DFT results

substitutional Cu at the Si site 0.7 Å below the Si/Ti-terminated TiSi(210) surface, axes labelled so that b < c < a
functional: r²SCAN+rVV10 on rescaled rev-vdW-DF2 geometries
remark: the same calculation in rev-vdW-DF2 missed its lab check on pure metals
Cu_Si defect formation energy with chemical potentials from solid Cu and solid Si: 1.77 eV
segregation energy ΔE_seg referenced to a like site 5.0 Å beneath the surface (negative values favour this site): 0.40 eV

N-terminated (101̄1) surface of epsilon-phase TaN containing one Pd-on-Ta point defect at a depth of 0.6 Å
functional: RPBE on rescaled rev-vdW-DF2 geometries
remark: the same calculation in rev-vdW-DF2 missed its lab check on pure metals
Pd_Ta defect formation energy with chemical potentials from solid Pd and solid Ta: 1.37 eV

Sc in place of one Si atom 0.4 Å below the Sc-terminated ScSi(010) surface, axes c < a < b
functional: RPBE on rescaled rev-vdW-DF2 geometries
remark: the same calculation in rev-vdW-DF2 missed its lab check on pure metals; run without spin, though it may be magnetic
Sc_Si defect formation energy with chemical potentials from solid Sc and solid Si: 2.55 eV

one substitutional S at a first-layer Ti site on Si/Ti-terminated TiSi₂(131) (C54 structure), off-site relaxation of S, indices for a cell with a < b < c
functional: BEEF-vdW on rescaled rev-vdW-DF2 geometries
remark: the same calculation in rev-vdW-DF2 missed its lab check on pure metals; metastable, as the impurity lies lower away from the site
substitutional formation energy E_f (μ_S from gaseous H₂S minus H₂, μ_Ti from bulk solid Ti): 0.59 eV
segregation energy ΔE_seg referenced to a like site 4.6 Å beneath the surface (negative values favour this site): -3.16 eV